Simulation summary

Q: What does r2SCAN+rVV10 give for C7H5BrO2 (space group P21)?
A: The hole eff. mass (directional harmonic avg.) is 2.292 m_e.

Q: What does r2SCAN meta-GGA give for BaPbF6 (space group R-3) (remark: doubtful: two programs disagree under PBEsol)?
A: The hole eff. mass (directional harmonic avg.) is 3.418 m_e and the Poisson's ratio from the Hill-averaged bulk and shear moduli is 0.267.

Task: estimate the DFT (PBEsol) result for Ag4CuBr5 (space group #160).
Answer: hole eff. mass (directional harmonic avg.) 0.675 m_e

Q: What does optPBE-vdW give for C18H19F2FeN6O3S2 (space group Cc) (remark: doubtful)?
A: The hole eff. mass (directional harmonic avg.) is 8.144 m_e.

Task: estimate the DFT (PBEsol) result for Bi2Te3O10 (space group C2/c) (remark: doubtful).
Answer: hole eff. mass (directional harmonic avg.) 1.494 m_e

Q: What does DFT (PBEsol) give for Cs2KCrBrCl5 (space group I4mm) (remark: doubtful)?
A: The hole eff. mass (directional harmonic avg.) is 4.983 m_e.

Task: estimate the TASK result for C20H10N2 (space group #2).
Answer: hole eff. mass (directional harmonic avg.) 3.068 m_e

Task: estimate the r2SCAN meta-GGA result for FrCsAu6Se4 (space group C2/m) (+2.4% biaxial strain in the (010) plane) (remark: doubtful: it relaxed to a cell whose proportions differ from the given one's by over 8%).
Answer: hole eff. mass (directional harmonic avg.) 0.569 m_e, elastic strain energy 1.666 meV per atom and average in-plane normal stress (+ tensile, − compressive) 0.358 GPa

Q: What does DFT-LDA give for RbBrF (space group I4/mmm) (on the lattice of RbClF)?
A: The hole eff. mass (directional harmonic avg.) is 1.692 m_e.

Q: What does r2SCAN meta-GGA give for Na4LiI5 (space group R-3m) (+1% biaxial strain in the (11-20) plane)?
A: The hole eff. mass (directional harmonic avg.) is 0.914 m_e, the elastic strain energy is 0.667 meV per atom and the average in-plane normal stress (+ tensile, − compressive) is 0.307 GPa.

Task: estimate the r2SCAN meta-GGA result for Ga4AlP5 (space group R3m) (+2.4% biaxial strain in the (0001) plane, other dimensions held).
Answer: hole eff. mass (directional harmonic avg.) 0.257 m_e

Q: What does LDA (VWN) give for Ba4SSe3 (space group R-3m)?
A: The hole eff. mass (directional harmonic avg.) is 0.496 m_e.

Q: What does DFT (PBEsol) give for Ag2GeO3 (space group Cc) (remark: doubtful)?
A: The hole eff. mass (directional harmonic avg.) is 4.404 m_e.

Task: estimate the r2SCAN meta-GGA result for Ta2MoO8 (space group Cmm2) (at 5 GPa).
Answer: hole eff. mass (directional harmonic avg.) 2.338 m_e

Task: estimate the r2SCAN meta-GGA result for Cd2Zn2Se3Te (space group #5) (+1% biaxial strain in (001), no Poisson relaxation).
Answer: hole eff. mass (directional harmonic avg.) 0.238 m_e, elastic strain energy 1.705 meV per atom and average in-plane normal stress (+ tensile, − compressive) 1.170 GPa

Task: estimate the r2SCAN meta-GGA result for Ag5Se2Cl (space group C2/m).
Answer: hole eff. mass (directional harmonic avg.) 0.755 m_e

Task: estimate the r2SCAN+D3(BJ) result for α-tungsten hexachloride (strained +4.5% in shear between [1-100] and [11-20]) (remark: doubtful).
Answer: hole eff. mass (directional harmonic avg.) 2.990 m_e

Q: What does LAK give for TiGeSe4O12 (space group #2) (remark: doubtful)?
A: The hole eff. mass (directional harmonic avg.) is 2.935 m_e.

Q: What does SCAN give for InAl2P3 (space group #12) (under 0.5 GPa) (remark: doubtful)?
A: The hole eff. mass (directional harmonic avg.) is 0.362 m_e.

Q: What does GAM give for Hf2ZrTiO8 (space group #12) ((001)-plane biaxial strain: +0.5%)?
A: The hole eff. mass (directional harmonic avg.) is 2.321 m_e.

Q: What does DFT-LDA give for Rb3AuGe4 (space group #59) (same cell size and shape as Cs3AuGe4) (remark: doubtful)?
A: The hole eff. mass (directional harmonic avg.) is 0.363 m_e.

Q: What does HSE06 hybrid DFT give for h-tungsten trioxide (space group #191) (strained +3.38% in shear between [1-100] and [0001]) (remark: doubtful)?
A: The hole eff. mass (directional harmonic avg.) is 1.736 m_e.

Q: What does TASK give for SnCl3Br (space group Pmn21) (at 0.5 GPa)?
A: The hole eff. mass (directional harmonic avg.) is 2.480 m_e.

Task: estimate the DFT (PBEsol) result for Ac2SeTeBr2 (space group #164).
Answer: hole eff. mass (directional harmonic avg.) 0.327 m_e